Calculated properties

rhombohedral Ti4Co3Pd intermetallic [R-3m, rhombohedral], (11-20)-oriented surface, 4.2 Å thin film by PBEsol -> WF 4.07 eV
monoclinic barium molybdenum oxide (Ba3MoO6) [C2/m, monoclinic], substitutional Lu impurity at the Ba site (6-fold site), 1-in-12 replacement by PBEsol -> energy of substitution -2.24 eV
trigonal titanium platinum selenide (TiPt4Se10) [P-3m1, trigonal], substitutional Al impurity at the Pt site (site 1 of 2), 1-in-12 replacement by HSE06+D3(BJ) -> DOS near EF (about ±0.4 eV) 0.143 states/eV per atom
Pb2CdS3 [Immm] by HSEsol -> calculated smallest direct gap 1.700 eV
orthorhombic indium gallium aluminum antimonide (InGaAl3Sb5) [Imm2, orthorhombic] by PBEsol+D3(BJ) -> reciprocal of the direction-averaged inverse hole effective mass 0.103 m0
TiNb4C4 [I4/m] by PBEsol -> DOS near EF (about ±0.4 eV) 0.434 states/eV per atom
tetragonal VPd3Cu2 intermetallic [P4/mmm, tetragonal], (101)-oriented surface, 13.2 Å thin film by r2SCAN -> DOS near EF (about ±0.2 eV) 0.699 states/eV per atom
Sc2Ni2Zn intermetallic, (010)-oriented film, thickness ≈ 8 Å, indices referred to the ordered cell, Ir substituted for the outermost Ni by HISS -> calculated E_gap 0.00 eV
TaPt5 intermetallic, (110)-oriented film, approximately 14 Å thick, {311} in cubic notation by HSE06 -> calculated E_gap 0.00 eV
Ti4TaN4 [I4/m], neutral Ta vacancy, 36-atom cell by HSE06 -> DOS near EF (about ±0.4 eV) 0.287 states/eV per atom
tetragonal RhAl8 intermetallic [I4/mmm, tetragonal], (001)-oriented surface, 7.9 Å thin film by HSEsol -> calculated E_gap 0.00 eV
monoclinic tungsten aluminum oxide (WAlO4) [C2/m, monoclinic], substitutional Br impurity at the O site (site 2 of 3), 1-in-24 replacement by HISS (remark: doubtful) -> calculated largest spacing between adjacent energy levels near the Fermi level 1.530 eV
tetragonal calcium copper silicide (CaCu6Si2) [P4/mmm, tetragonal] by r2SCAN -> DOS near EF (about ±0.4 eV) 0.279 states/eV per atom
orthorhombic yttrium scandium bismuth telluride (Y2Sc2BiTe3) [Cmmm, orthorhombic] by AM05 -> DOS near EF (about ±0.4 eV) 0.673 states/eV per atom
rhombohedral MgY4Zn2Al intermetallic [R-3m, rhombohedral], substitutional La impurity at the Y site (14-fold site), 1-in-16 replacement by r2SCAN+SOC -> DOS near EF (about ±0.4 eV) 0.778 states/eV per atom
Ni2In3 [P-3m1], Mn substituting for In (11-fold site), 1 in 18 by HSE06 -> energy of substitution 0.23 eV